crystal & case & method & remark & result & lab value \\
\hline
Ti$_{0.9}$Ga$_{0.1}$O$_{1.95}$/4H-SiC heterojunction & - & r2SCAN with hybrid band edges & a learned potential made the glass; this method failed a lab check: barrier for electrons & conduction band discontinuity (Ti$_{0.9}$Ga$_{0.1}$O$_{1.95}$ minus 4H-SiC) -0.329 eV & - \\
orthorhombic NiSi(111) contact to hexagonal Zr$_{2}$N$_{2}$S(0001) & - & r2SCAN+rVV10 with HSE06 band edges & this method failed a lab check: a barrier's change between two metals on one substrate & Schottky barrier to the conduction band -0.02 eV; Schottky barrier to the valence band 1.45 eV & - \\
Cr3Si on AlN(000-1) & - & r2SCAN with HSE06 band edges & this method failed its lab check & Schottky barrier to the conduction band 2.40 eV; Schottky barrier to the valence band 3.20 eV & - \\
Cu on 4H-SiC(000-1) & - & r2SCAN with HSE06 band edges & this method failed its lab check & Schottky barrier to the conduction band 1.13 eV; Schottky barrier to the valence band 2.01 eV & Cu on SiC (4H): Schottky barrier for electrons 1.6 eV (300 K, n-type, I-V); Cu on SiC (6H): Schottky barrier for holes 1.6 eV (single crystal, (0001) face, p-type, interface formed at 400 C, current-voltage) \\
Re3B on c-BN(001) & - & r2SCAN with HSE06 band edges & this method failed its lab check & Schottky barrier to the conduction band 3.23 eV; Schottky barrier to the valence band 2.55 eV & - \\
Sn/InP(100) contact & - & r2SCAN with HSE06 band edges & this method failed a lab check: a barrier's change between two contacts on one III–V crystal; this method failed a lab check: a barrier's change between two nitrides or other such compounds on Si or Ge & Schottky barrier to the conduction band 0.27 eV; Schottky barrier to the valence band 1.07 eV & Sn on InP: Schottky barrier for electrons 0.35 eV (300 K, n-type; average where reported values spread) \\
W(110) coating on Ta$_{3}$N$_{5}$(110) & - & r2SCAN+rVV10 with HSE06 band edges & - & Schottky barrier to the conduction band 0.30 eV & - \\
FeSn on AlGaAs2(110) & - & r2SCAN with HSE06 band edges & this method failed its lab check & Schottky barrier to the conduction band 0.86 eV; Schottky barrier to the valence band 0.88 eV & - \\
orthorhombic LaRh(010) contact to orthorhombic InS(100) & - & r2SCAN+rVV10 with HSE06 band edges & this method failed a lab check: a barrier's change between two metals on one substrate & Schottky barrier to the conduction band 0.04 eV; Schottky barrier to the valence band 1.85 eV & - \\
amorphous Ga1O1.09N0.27 on Ge & - & r2SCAN with hybrid band edges & a learned potential made the glass; this method failed its lab check & conduction band discontinuity (Ga$_{1}$O$_{1.09}$N$_{0.27}$ minus Ge) 0.213 eV; valence band discontinuity (barrier for holes from Ge into Ga$_{1}$O$_{1.09}$N$_{0.27}$) 2.801 eV & - \\
Ni on β-Ga2O3(010) & - & r2SCAN with HSE06 band edges & this method failed its lab check & Schottky barrier to the conduction band 1.23 eV; Schottky barrier to the valence band 2.96 eV & Ni on Ga2O3 (β): Schottky barrier for electrons 1.1 eV (298 K, Ni/Au contact, ideality factor 1.08) \\
P substituting for Ge or Si at the CoSi$_{2}$(001)/Si$_{0.5}$Ge$_{0.5}$(001) interface & 1.62·10¹⁴ at./cm² & HSE06 & an idealized interface; the same calculation in r2SCAN failed its lab check & Schottky barrier height for electrons, φ$_{Bn}$ 0.28 eV; SBH for holes 0.65 eV & - \\
tetragonal Pt$_{2}$Si(101) contact to monoclinic ZrSe$_{3}$(001) & - & r2SCAN+rVV10 with HSE06 band edges & this method failed a lab check: a barrier's change between two metals on one substrate & Schottky barrier to the conduction band 0.31 eV; Schottky barrier to the valence band 0.64 eV & - \\
1L HfS$_{2}$ supported on Cu(111) & - & r2SCAN+rVV10 with HSE06 band edges & this method failed a lab check: a barrier's change between two contacts, against spectra & Schottky barrier to the conduction band 0.245 eV; Schottky barrier to the valence band 1.808 eV & - \\
LuSi/α-Ga$_{2}$O$_{3}$(0001) contact & - & r2SCAN with HSE06 band edges & this method failed its lab check & Schottky barrier to the conduction band 0.15 eV; Schottky barrier to the valence band 4.47 eV & - \\
Ti$_{5}$Si$_{3}$(0001)/Si(111) contact with C dopant atoms on interfacial Si sites & 1.95·10¹⁴ at./cm² & r2SCAN & another sort of site lies lower; a lone dopant may differ; an idealized interface; this method failed its lab check & Schottky barrier height for electrons, φ$_{Bn}$ 0.43 eV; SBH for holes 0.35 eV & - \\